Computed values

Q: What does HSE06 give for a V_Ga-Mn_Ga pair in hexagonal GaN (charge +2, spin 5/2, about Cs symmetry, nucleus: Ga with 4 N at 1.93 to 1.95 Å, 5.17 Å from the atom with the most spin) (remark: a state with opposed spins is lower; the ground state is unsure; the isotropic part lacks core polarization)?
A: The isotropic ⁶⁹Ga hyperfine coupling a is -20.4 MHz and the axial ⁶⁹Ga hyperfine coupling b (A∥ = a + 2b) is 0.18 MHz.

Task: estimate the r2SCAN on HSE06 geometries result for a Sn_Ga-N_O pair in beta-Ga2O3 (space group C2/m) (charge +1, spin 1/2, on the Ga site with 6 O at a mean 2.00 Å and the O site with 3 Ga at a mean 1.87 Å, about Cs symmetry, nucleus: Ga with 4 O at 1.82 to 1.89 Å, 3.46 Å from the atom with the most spin, mean of 2 alike) (remark: the isotropic part lacks core polarization; in a test radical the isotropic part was over 25% off the all-electron value).
Answer: isotropic ⁶⁹Ga hyperfine coupling a -9.41 MHz and axial ⁶⁹Ga hyperfine coupling b (A∥ = a + 2b) 0.39 MHz